## triclinic Ga3AlN2Sb2 (P1), V_Sb^{×} defect (next to 2 Al, 2 Ga and 4 Sb), 32-atom supercell
SCAN+rVV10 results
density of states within about 0.4 eV of the Fermi energy: 0.188 states/eV per atom